crystal & space group & theory & theoretical bandgap energy [eV] \\
\hline
HgCd₄Se₄Te & Imm2 & hybrid DFT (HSE06) & 1.0 \\
RbY₂TlS₄ & P6̄m2 & rSCAN & 2.4 \\